Calculated properties

crystal, system, functional, remark, segregation energy relative to a substitutional site in bulk Au (negative = favorable segregation) [eV]
Bi at the Σ9 (221)[1-10] symmetric tilt grain boundary in fcc Au, "substituting for Au 2.5 Å from the boundary plane, one solute atom per 0.77 nm²", r²SCAN, this method missed its lab check, -0.34